According to r2SCAN+rVV10, Ag4CuRh4 (space group Imm2, orthorhombic) (remark: doubtful: it includes the strain energy of another functional's geometry) has an alloy formation enthalpy from the I4/mmm parent compounds Rh4Cu5 and Rh4Ag5 of 22.90 meV atom⁻¹.